GGA-PBE gives Mg₄OSe₃ (R3m) (remark: without LO-TO splitting) a highest optical phonon frequency at Γ of 562 cm-1.
rVV10 gives ordered AlAs₀.₅Sb₀.₅ (R3m) (+2% biaxial strain in the (11-20) plane) (remark: without LO-TO splitting) a highest optical phonon frequency at Γ of 323 cm-1.
MACE-MPA-0 (machine-learned potential) gives ordered Ga₀.₅Al₀.₅P₀.₅Sb₀.₅ (P3m1) (remark: without LO-TO splitting) a highest optical phonon frequency at Γ of 407 cm-1.
GGA-PBE predicts that B2 ScRu (Pm-3m) (remark: without LO-TO splitting) has a highest optical phonon frequency at Γ of 209 cm-1.